formula  symmetry  functional  mean distance from Ni to its 14 nearest neighbours [Å]
NiRu7Si6V2  Fmm2  DFT-PBEsol  2.687
Cu3MgNi3Sc5  Imm2  DFT-r2SCAN  2.935
VNi3RuSi3  I212121  DFT-PBEsol  2.645
Fe6Co6NiPd  Amm2  DFT-PBEsol  2.675